DFT results

Compound & Symmetry & Case & Functional & Remark & Result \\
\hline
Mo(110)-(2×1) with 0.5 ML of O in threefold hollow sites & - & C atom (in C6H15O3Si; bonded to 3 H and C; one of 3 alike) of reacted Si(OEt)4 (split into C6H15O3Si (on Mo and O) and C2H5O (on Mo)), coverage = 0.89/nm2 & RPBE ΔSCF on r²SCAN+rVV10 geometries & not checked against measurements; other products may be lower; the hole is probably overscreened in this small cell; a charge-transfer final state, so the main line may lie higher & core-level C 1s binding-energy shift (relative to C bonded to 3 H and C in gaseous Si(OEt)4, after adding the adsorbate-free surface's work function) 0.25 eV \\
co-substituted B/Sc pair on two Al sites at the 180° ferroelectric domain wall parallel to (21-30) in wurtzite AlN & - & array of kinks spaced 2.5 cells apart on an IDB*, wall moves as the kinks move, defect of charge 0 with its members at (0.333, 0.667, 0) and (-0.333, 0.333, -0.5) of the non-polar parent cell, wall area 82 Å²/defect & PBEsol on r²SCAN+rVV10 geometries & not checked against measurements & maximum cumulative energy rise as the domain wall passes the defect, easier direction 1.091 eV; overall activation energy for the domain wall to cross the defect, harder direction 1.210 eV; domain-wall motion barrier without the defect, for the same wall area 0.940 eV \\
zinc-blende SiGe & F-43m, #216 & interstitial vanadium, ordered alloy, total magnetic moment 3 μB for q = +2 and 4 μB for q = +1 & DD-r²SCAN & - & mass-weighted atomic displacement between the relaxed +2 and +1 charge states 0.47 amu^½ Å; maximum displacement of any atom between the q = +2 and q = +1 geometries 0.01 Å \\
V & Im-3m, #229 & - & RPBE & not checked against measurements & specific Sharvin conductance, (001) plane 2.15 ×10¹⁵ S/m²; specific Sharvin conductance, (110) plane 2.07 ×10¹⁵ S/m²; specific Sharvin conductance, (111) plane 2.07 ×10¹⁵ S/m²; ⟨G/A⟩ in the ballistic limit, averaged over all plane normals 2.09 ×10¹⁵ S/m² \\
SiCl4 adsorbed on amorphous SiO2 with 2.1 OSiMe3 and 2.1 OH per nm² & - & coverage 0.69 per nm², intact & rev-vdW-DF2//r²SCAN+rVV10 & not checked against measurements; one small patch, and a learned potential made the glass & ΔE$_{ads}$ (negative means binding) -0.38 eV \\
bare TiN(100) slab & - & reaction Ru(dmbd)(CO)3 → RuC9H10O3* (in which its C bonds to the surface's N; Ru(dmbd)(CO)3 = tricarbonyl(2,3-dimethylbutadiene)ruthenium), supercell area 1.16 nm², p$_{gas}$ = 10 Pa & transition-state theory on r²SCAN+rVV10 & this method missed its lab check on sticking probabilities & log10 of the frequency factor for reaction of the adsorbed molecule in s⁻¹ at 250 °C 13.1; log10 of the surface reaction rate constant relative to the adsorbed state, k in s⁻¹, T = 250 °C 6.4 \\
clean (0001) surface of ruthenium & - & surface Ru atom (bonded to 9 Ru, and to C and Al of the adsorbate; 0.1 Å above the adsorbate-free surface's top heavy atom; one of 2 alike) beside the adsorbed product of the step AlMe3 → AlMe2* + Me*, coverage = 0.99/nm2 & r²SCAN on r²SCAN+rVV10 geometries & the product may have lower forms & Bader charge on Ru in the ground state -0.17 e; QTAIM charge of Ru in the presence of the core hole, including the hole's charge -0.42 e \\
low-density a-InGaZnO$_4$ (ρ = 4.75 g/cm³) & - & Zn atom (bonded to 4 O at 1.91 to 2.11 Å), quenched structure 2, no defects & r²SCAN with semicore states & such values missed their lab check; a learned potential made the glass & ⁶⁷Zn quadrupole coupling constant (C_Q) 37.1 MHz \\
bare Co(0001) & - & surface Co atom (bonded to 9 Co, and to Ga of the adsorbate; level with the adsorbate-free surface's top heavy atom; one of 3 alike) beside reacted GaMe3 (split into CH3Ga (on Co) and 2 × CH3 (on Co)), coverage 1.19 per nm² & r²SCAN ΔSCF on r²SCAN+rVV10 geometries & its lab check passed, but had no case like this; its calibration, in a metal, may not carry over; other products may be lower; about the mean of a spin-split line & Co 2p3/2 BE (vs. E$_F$, one-point calibration to experiment) 778.36 eV \\
H interstitial near the amorphous HfO$_2$/amorphous SiO$_2$ interface & - & depth of 4.0 Å in amorphous HfO$_2$ from interface 2, 1 O neighbor(s) in charge state +1, 3 Hf neighbor(s) in charge state -1, E$_F$ = E$_{VBM}$ of a-HfO$_2$, referenced to molecular H$_2$ & HSE06 & one site in one model; its depth differs with its charge; not checked against measurements & E$_f$ (q = -1) 4.71 eV \\
PH$_2$* → PH* + H* on the Ni/Si-terminated NiSi(010) surface (lattice parameters b < a < c) & - & - & optB88-vdW//rev-vdW-DF2 & not checked against measurements & ΔE of reaction with adsorbates at infinite separation -0.57 eV \\
bare NiAl(110) following bromine adsorption, 4.3 × 10¹⁴ cm⁻² Br added & - & reaction Br(g) → Br(surface), periodic surface cell, 0.92 nm² in area & RPBE//r²SCAN+rVV10 & r2SCAN+rVV10 missed its lab check & coverage-averaged reaction energy, 0 → this coverage -2.35 eV \\